Calculated properties

Crystal & Space group & System & Method & Remark & Result \\
\hline
monoclinic GaAu$_{3}$Ca$_{2}$ & Cm, no. 8 & - & r²SCAN+SOC & doubtful: it includes the strain energy of another functional's geometry & formation energy -0.8 eV per atom \\
BaBe2As2 & I4/mmm & - & SCAN & - & electron effective mass 0.50 electron masses \\
cubic GaIrZrMg & F-43m, no. 216 & - & HSE & - & formation energy -0.7 eV per atom \\
GeSi3C4 & P-4m2 & -1.5% uniaxial strain along [001] & r²SCAN & - & energy relative to the unstrained cell 2.434 meV/atom; uniaxial stress, positive in tension -4.791 GPa \\
TaWMo2N4 & P-3m1 & at 12 GPa & r²SCAN & - & density of states within about 0.2 eV of the Fermi level 0.307 states/eV per atom \\
Na2YAgI5Br & P1 & - & PET-OMat-S (machine-learned potential) & - & formation energy -1.3 eV per atom \\
tetragonal Hg$_{2}$CdMgTe$_{4}$ & I-42m, no. 121 & - & r²SCAN+SOC & - & calculated smallest direct gap 0.454 eV \\
orthorhombic Ga$_{6}$PAs$_{4}$Sb & Pmm2, no. 25 & - & GGA-PBEsol & doubtful: the gap is so narrow that the bands may be inverted & electron effective mass 0.03 electron masses \\
tetragonal Cu$_{2}$PtMn & I4/mmm, no. 139 & - & HSE & without LO-TO splitting & highest zone-center phonon 227 cm⁻¹ \\
trigonal Ga$_{3}$P$_{2}$As & P3m1, no. 156 & (0001) in-plane biaxial strain of -1.5% & PBE0@PBE & - & calculated band gap 2.5 eV \\
trigonal Os$_{3}$As$_{2}$ & P-3m1, no. 164 & - & HSE & - & volume 15 Å³ per atom \\
monoclinic Pt$_{10}$TaHf & C2/m, no. 12 & - & r²SCAN & - & formation energy -0.7 eV per atom \\